Within r²SCAN, the (100) facet of Hf2 Si2 W1 (space group P4/mbm, No. 127) (16.5 Å thick film) is found to have a surface formation energy of 2.74 J/m².
Within LDA, antimony-site germanium in Pd2 Sb1 Zr1 (space group P63/mmc, No. 194) (site fraction 1/8) is found to have a density of states within about 0.4 eV of the Fermi energy of 0.555 states/eV per atom.
Au2AgZn (space group P4/mmm) was studied in GGA-PBEsol (remark: without LO-TO splitting), where its maximum zone-center phonon frequency (no LO-TO splitting) equals 177 cm^-1.
A (110) slab of Cl6 Cs2 Fe1 Li1 (thickness of about 14 Å, with substitution of the outermost Cl by Br) was studied in HSE, where its highest spin moment of any atom equals 4.169 μ_B.
ScHfBi (space group P4/nmm) was studied in r²SCAN, where its calculated electronic band gap equals 0.00 eV.
Tellurium-site iodine in As3 Te1 Y4 (space group Pmmm, No. 47) (site fraction 1/4) was studied in GGA-PBEsol, where its density of states within about 0.4 eV of the Fermi energy equals 0.265 states/eV per atom.
The (001) facet of Al3 La1 O6 (space group C2/c, No. 15) (5.4 Å thick film) was studied in r2SCAN+D3(BJ)-ATM, where its ionisation energy equals 5.77 eV.
Within r2SCAN+rVV10, Co2 Ge3 (space group C2/c, No. 15) is found to have a V/N of 14.5 Å^3/atom.
Within r²SCAN, a neutral copper monovacancy in Cu1 O4 S1 (space group Pnma, No. 62) (cell size N_atoms = 48) (remark: not the ground state) is found to have a total spin moment per cell of 8.987 μ_B and a highest spin moment of any atom of 0.880 μ_B.
Within r²SCAN, O2 Si1 (space group C2/m, No. 12) is found to have a ΔEf of -2.86 eV atom⁻¹. In the lab, O2 Si1 (amorphous) shows a formation enthalpy of -903.49 kJ/mol (298.15 K).
The (110) facet of Cr1 Cs2 I6 In1 (space group Fm-3m, No. 225) (16.6 Å thick film) was studied in GGA-PBEsol (remark: not the ground state), where its magnetic moment equals 0.30 Bohr magnetons per atom.
Within HISS, the (10-10) surface of CoAuCu4Sn6 (space group P-3m1) (3.5 Å film) is found to have a calculated electronic band gap of 0.00 eV.